Relaxed structures from a DFT study of Ti on Al's site in Al4Sb3As (P-43m)

They can include metastable forms and reference structures, such as a clean host or a free molecule. Learned potentials proposed many of the starting structures, and made any amorphous part.

A periodic cell (Al23As6Sb18Ti, charge -2, net moment 3 μB), relaxed in HSE06:
48
Lattice="-6.0351 -6.0351 6.0351 -6.0351 6.0351 6.0351 -6.0351 0 -12.0703" pbc="T T T"
Al -10.575 -1.442 -7.48
Al -7.481 1.512 -7.497
As -6.027 0.031 -6.059
Sb -9 -2.955 -6.033
As -12.056 0.005 -6.021
Sb -9.05 3.042 -6.02
Ti -10.707 -4.65 -4.676
Al -7.456 -1.41 -4.603
Al -4.584 1.448 -4.619
Al -10.611 1.475 -4.588
Al -13.504 -1.449 -4.538
Sb -3.041 -0.001 -3.056
Sb -12.048 -2.954 -2.963
Sb -6.049 -3.002 -3.008
Sb -15.095 0.011 -2.983
Sb -9.044 0.005 -3.02
Sb -12.054 3.038 -3.028
Al -4.579 -1.456 -1.464
Al -10.624 -1.398 -1.416
Al -7.476 1.436 -1.449
Al -13.512 1.508 -1.439
Al -10.583 4.61 -1.443
Sb -9.042 -2.992 0.003
As -12.072 0.039 0.028
As -6.022 -0.018 -0.014
Sb -9.061 2.997 0.011
Al -4.565 1.433 1.41
Al -7.491 4.57 1.449
Al -13.511 -1.416 1.492
Al -7.475 -1.447 1.459
Al -10.625 1.447 1.484
Sb -12.051 -3.024 3.019
Sb -6.029 -3.014 3.04
Sb -9.044 -0.003 3.032
Sb -2.995 0.02 2.994
Sb -6.03 2.959 2.973
Sb -15.046 0.021 3.065
Al -4.617 4.522 4.55
Al -7.508 -4.604 4.561
Al -10.609 -1.453 4.6
Al -13.502 1.434 4.617
Al -7.464 1.446 4.602
As -6.164 5.898 5.904
Sb -9.023 -3.014 6.042
Sb -9.097 2.958 6.034
As -12.064 -0.019 6.063
Al -7.526 4.524 7.449
Al -10.642 1.424 7.518

A periodic cell (Al23As6Sb18Ti, charge +1), relaxed in DD-RSH-CAM with forces of up to 0.15 eV/Å left:
48
Lattice="-6.0351 -6.0351 6.0351 -6.0351 6.0351 6.0351 -6.0351 0 -12.0703" pbc="T T T"
Sb -9.054 -0.006 -9.045
Al -7.486 1.438 -7.484
Sb -9.043 -3.002 -5.991
As -12.069 0.012 -6.033
As -6.029 0.015 -6.038
Sb -9.044 3.021 -6.042
Ti -10.669 -4.655 -4.646
Al -7.452 -1.414 -4.554
Al -10.616 1.452 -4.584
Al -4.595 1.468 -4.582
Sb -12.007 -3.006 -3.01
Sb -15.072 -0.009 -3.013
Sb -9.044 0.02 -3.014
Sb -3.04 -0.004 -3.036
Sb -12.077 3.021 -3.016
Al -10.573 -1.415 -1.412
Al -4.586 -1.445 -1.447
Al -13.508 1.436 -1.448
Al -7.475 1.463 -1.445
Al -10.64 4.589 -1.447
Sb -9.04 -3.014 0.02
As -12.059 0.011 0.01
As -6.036 -0.001 -0.007
Sb -9.048 3.033 -0.012
Al -13.509 -1.445 1.436
Al -4.59 1.436 1.446
Al -7.49 4.593 1.447
Al -7.47 -1.44 1.459
Al -10.6 1.46 1.45
Sb -12.07 -2.997 3.028
Sb -6.03 -3.026 3.019
Sb -15.07 0.045 3.04
Sb -9.046 0.002 3.017
Sb -12.053 3.021 3.015
Sb -6.05 3.001 2.994
Al -7.523 -4.581 4.549
Al -4.577 4.544 4.543
Al -10.605 -1.444 4.591
Al -4.61 -1.445 4.59
Al -13.474 1.483 4.626
Al -7.489 1.452 4.583
Sb -9.051 -3.025 6.043
As -12.062 -0.009 6.045
Sb -9.076 2.999 6.028
As -6.101 5.961 5.965
Al -7.473 -1.449 7.467
Al -10.617 1.436 7.493
Al -7.529 4.546 7.49

A periodic cell (Al23As6Sb18Ti, net moment 1 μB), relaxed in DD-RSH-CAM:
48
Lattice="-6.0351 -6.0351 6.0351 -6.0351 6.0351 6.0351 -6.0351 0 -12.0703" pbc="T T T"
Sb -9.04 0.011 -9.061
Al -10.604 -1.43 -7.475
Al -7.463 1.474 -7.501
As -6.014 0.027 -6.052
Sb -9.016 -2.945 -5.995
As -12.067 0.01 -6.032
Sb -9.039 3.016 -6.032
Ti -10.71 -4.653 -4.693
Al -13.509 -1.427 -4.567
Al -7.441 -1.397 -4.573
Al -10.616 1.456 -4.584
Al -4.58 1.463 -4.597
Sb -12.024 -2.95 -2.997
Sb -6.033 -3.009 -3.014
Sb -15.093 0.012 -2.999
Sb -9.043 0.019 -3.009
Sb -3.035 -0.01 -3.04
Sb -12.068 3.015 -3.008
Al -4.585 -1.453 -1.447
Al -10.6 -1.405 -1.408
Al -13.524 1.469 -1.424
Al -7.474 1.461 -1.443
Al -10.607 4.591 -1.45
Sb -9.036 -3.006 0.008
As -12.072 0.021 0.025
As -6.031 -0.005 -0.005
Sb -9.056 3.014 0.003
Al -4.575 1.437 1.427
Al -7.487 4.579 1.443
Al -13.508 -1.448 1.465
Al -7.469 -1.449 1.461
Al -10.615 1.457 1.465
Sb -12.054 -3.018 3.022
Sb -6.025 -3.014 3.038
Sb -15.065 0.009 3.031
Sb -9.047 -0.003 3.022
Sb -6.042 2.983 2.983
Al -4.584 4.526 4.543
Al -7.513 -4.596 4.557
Al -10.608 -1.453 4.594
Al -7.482 1.447 4.588
Al -13.505 1.456 4.6
As -6.14 5.896 5.937
Sb -9.031 -3.012 6.046
As -12.071 -0.01 6.04
Sb -9.088 2.979 6.032
Al -10.64 1.434 7.499
Al -7.534 4.522 7.488

A periodic cell (Al23As6Sb18Ti, charge -1, net moment 2 μB), relaxed in DD-RSH-CAM:
48
Lattice="-6.0351 -6.0351 6.0351 -6.0351 6.0351 6.0351 -6.0351 0 -12.0703" pbc="T T T"
Al -10.575 -1.425 -7.485
Al -7.483 1.497 -7.489
As -6.017 0.033 -6.06
Sb -8.987 -2.939 -6.05
As -12.063 0 -6.031
Sb -9.059 3.027 -6.021
Ti -10.678 -4.65 -4.653
Al -7.453 -1.406 -4.609
Al -10.614 1.454 -4.584
Al -4.575 1.46 -4.616
Al -13.513 -1.427 -4.542
Sb -3.042 -0.01 -3.055
Sb -6.052 -3.004 -3.01
Sb -12.073 -2.941 -2.957
Sb -15.097 0.02 -2.989
Sb -9.046 0.001 -3.013
Sb -12.056 3.026 -3.031
Al -4.584 -1.46 -1.455
Al -7.482 1.455 -1.453
Al -10.633 -1.408 -1.413
Al -13.506 1.495 -1.439
Al -10.594 4.586 -1.446
Sb -9.035 -2.997 -0.004
As -12.076 0.032 0.034
As -6.032 -0.007 -0.014
Sb -9.064 2.994 0.015
Al -4.569 1.44 1.41
Al -7.488 4.566 1.445
Al -7.472 -1.45 1.459
Al -13.512 -1.448 1.481
Al -10.626 1.455 1.483
Sb -12.046 -3.031 3.016
Sb -6.032 -3.003 3.044
Sb -9.047 -0.006 3.029
Sb -3.002 0.024 2.99
Sb -6.033 2.972 2.979
Sb -15.022 -0.021 3.085
Al -7.515 -4.615 4.55
Al -10.611 -1.459 4.598
Al -13.494 1.435 4.617
Al -7.475 1.444 4.595
Al -4.611 4.541 4.551
As -6.157 5.906 5.911
Sb -9.023 -3.007 6.036
Sb -9.09 2.975 6.037
As -12.057 -0.015 6.064
Al -10.64 1.44 7.517
Al -7.52 4.542 7.456

A periodic cell (Al23As6Sb18Ti, charge -2, net moment 3 μB), relaxed in DD-RSH-CAM:
48
Lattice="-6.0351 -6.0351 6.0351 -6.0351 6.0351 6.0351 -6.0351 0 -12.0703" pbc="T T T"
Al -10.572 -1.44 -7.476
Al -7.487 1.509 -7.497
As -6.027 0.036 -6.064
Sb -8.987 -2.949 -6.036
As -12.058 0.001 -6.022
Sb -9.053 3.037 -6.017
Ti -10.707 -4.657 -4.68
Al -7.449 -1.404 -4.604
Al -4.584 1.45 -4.621
Al -10.614 1.471 -4.589
Al -13.503 -1.446 -4.535
Sb -3.045 -0.003 -3.061
Sb -12.051 -2.95 -2.954
Sb -6.05 -3.002 -3.007
Sb -15.094 0.013 -2.984
Sb -9.046 0.004 -3.021
Sb -12.05 3.033 -3.028
Al -4.579 -1.457 -1.461
Al -7.479 1.44 -1.451
Al -10.623 -1.396 -1.411
Al -13.507 1.505 -1.439
Al -10.586 4.607 -1.443
Sb -9.037 -2.992 0.002
As -12.071 0.038 0.031
As -6.027 -0.016 -0.019
Sb -9.065 2.996 0.012
Al -4.569 1.433 1.404
Al -7.492 4.57 1.445
Al -13.511 -1.421 1.491
Al -7.471 -1.444 1.46
Al -10.622 1.446 1.488
Sb -12.048 -3.025 3.017
Sb -6.025 -3.009 3.043
Sb -9.04 -0.004 3.036
Sb -3.004 0.022 2.991
Sb -6.03 2.961 2.971
Sb -15.038 0.012 3.074
Al -4.615 4.523 4.548
Al -7.517 -4.604 4.551
Al -10.611 -1.451 4.6
Al -13.496 1.431 4.621
Al -7.462 1.45 4.606
As -6.182 5.888 5.889
Sb -9.022 -3.009 6.043
Sb -9.096 2.961 6.038
As -12.061 -0.018 6.066
Al -10.641 1.427 7.521
Al -7.526 4.525 7.455
